{"formula": "α-quartz silicon(IV) oxide", "case": "Vac_O–Ge_Si complex, charge -1, spin 1/2, about C1 symmetry, nucleus: O with 1 Si at 1.58 Å and 1 Ge at 1.84 Å, 1.84 Å from the atom with the most spin", "xc": "PBEsol on HSE06 geometries", "remark": "a lower, rearranged state exists", "isotropic ¹⁷O hyperfine coupling a [MHz]": -28.6, "axial ¹⁷O hyperfine coupling b (A∥ = a + 2b) [MHz]": -3.88, "quadrupole coupling eQVzz/h of ¹⁷O [MHz]": -5.23, "net spin on the atom (in its Voronoi cell) [electrons]": 0.026}
{"formula": "monoclinic hafnium dioxide", "sg": "P21/c", "case": "N_i–F_O complex, charge +1, spin 1/2, on the O site with 3 Hf at a mean 2.08 Å, about C1 symmetry, nucleus: O with 1 N at 1.39 Å and 3 Hf at 2.16 to 2.31 Å, 1.39 Å from the atom with the most spin", "xc": "r2SCAN on HSE06 geometries", "remark": "this charge is never the stable one; in a test radical the isotropic part was over 25% off the all-electron value", "isotropic ¹⁷O hyperfine coupling a [MHz]": -30.7, "axial ¹⁷O hyperfine coupling b (A∥ = a + 2b) [MHz]": -32.5}